rhombohedral GaIn4Sb5 (R3m), Te-on-Sb substitution (Te(Sb)) (site 3 of 5), 20% Te substitution; r2SCAN (remark: doubtful); near-Fermi-level density of states (DOS, window half-width ≈ 0.4 eV) 0.269 states/eV per atom
tetragonal TiZrSr2O6 (I4/m), (100) surface plane, thickness t = 8.4 Å; PBEsol; calculated minimum direct energy gap 2.932 eV
calcite-type FeCO3, B-on-C substitution (B(C)), 25% B substitution; LDA; near-Fermi-level density of states (DOS, window half-width ≈ 0.4 eV) 0.653 states/eV per atom; near-E_F spin polarization -99.03 %; total magnetization of the cell 17 Bohr magnetons; highest spin magnetic moment among all atomic sites 3.520 Bohr magnetons
PtPd3Te4, (10-10)-oriented slab, thickness of about 7 Å, with substitution of the outermost Te by Se; PBEsol; near-Fermi-level density of states (DOS, window half-width ≈ 0.2 eV) 0.661 states/eV per atom
orthorhombic Mo2WSi6 (C222); PBEsol; volume per atom 13 Å^3/atom
tetragonal BiInCa4 (P4mm), Hf-on-Ca substitution (Hf(Ca)) (next to 1 Bi, 8 Ca and 4 In), 1-in-16 replacement; rSCAN (remark: doubtful: it includes the strain energy of another functional's geometry); ΔE_sub 2.5 eV
rhombohedral MoTa3S6 (R3), W-on-Ta substitution (W(Ta)) (site 1 of 3), 8.33% W substitution; PBEsol; near-Fermi-level density of states (DOS, window half-width ≈ 0.4 eV) 0.519 states/eV per atom
alpha-quartz SiO2, (0001) surface plane, thickness t = 7.4 Å; LAK; calculated band-gap energy 4.1 eV [experiment: bulk SiO2 (hexagonal, P3121): band gap 8.9 eV (direct)]
hexagonal Ga2Sr (P6/mmm), neutral Ga vacancy (V(Ga)), supercell of 24 atoms; PBEsol; near-Fermi-level density of states (DOS, window half-width ≈ 0.4 eV) 0.466 states/eV per atom
rhombohedral Al3GaCdZnO8 (R3m), neutral Cd-on-Al antisite (Cd(Al)), pure-element reservoirs, 28-atom supercell; r2SCAN (remark: doubtful: it includes the strain energy of another functional's geometry); formation energy E_f 7.7 eV
MgCdIn4O8 (F-43m); RPBE; calculated widest gap in the density of states around E_F 1.602 eV; calculated energy of the lowest unoccupied state relative to the highest occupied state 1.602 eV
orthorhombic Mo2WTaSi8 (Cmm2), (010) surface plane, thickness t = 3.9 Å; PBE; near-Fermi-level density of states (DOS, window half-width ≈ 0.2 eV) 1.108 states/eV per atom